First-principles data

Within r2SCAN, Sc3AlN (Pm-3m) is found to have a magnetic moment of 0.00 μB per atom.